We ran r²SCAN+rVV10 on the reaction In-O + HBr → In-Br + H-O of one molecule with one In-O bond in amorphous-phase InGaZnO₄ (at one 2.07 Å bond picked for a low product, with the attacked In bonded to 6 O, and the leaving O to 1 Ga and 2 In at angles of 98° and 159° to the bond, before the molecule comes) (remark: a learned potential made the glass) and found that its partial charge of the attacked indium from Bader analysis is 1.93 e and its partial charge (Bader) on the leaving O is -1.29 e.